Simulation summary

crystal; space group; theory; calculated least direct gap [eV]
cubic Cs2NaNpF6; Fm-3m; HSE06; 2.93